DFT results

Ag on Ni's site in amorphous Ni50Ta50, mean over sites by DFT (r2SCAN) (remark: not checked against measurements; a learned potential made the glass; only 2 sites gave a value; sites were chosen for an easy hop of the host's atom) => binding energy to a neighbouring Ni vacancy (positive if they attract) 0.22 eV, barrier to hop into a neighbouring Ni vacancy 1.43 eV
TS-4 in the hydrolysis of SiCN in pure water, modelled as Si-N bond cleavage in the SiF$_3$-N(CH$_3$)$_2$ cluster, 3 further explicit waters, in pure water, associative path; at this point: Si-N breaks and 2 H transfers by B3LYP-D4/C-PCM => Si-N distance (bond to the leaving group) 3.153 Å, magnitude of the imaginary frequency 155 cm-1
gas-phase reaction HfEt(OMe)3 → Hf(OMe)3 + Et by ωB97M-V//PBE0-D3(BJ) (remark: not checked against measurements) => Gibbs energy of reaction at 700 K and 1 bar 163 kJ/mol
reaction Cu(P(CH3)3)(Cp)* + H* → Cu(P(CH3)3)* + CpH* on Al/Cu-terminated η2-CuAl(001) (axes b < c < a) by optB88-vdW//rev-vdW-DF2 (remark: the same calculation in rev-vdW-DF2 missed its lab check; the saddle is only one stage's, and another may be higher; DFT didn't follow the whole path) => activation barrier from the separately adsorbed reactants 0.63 eV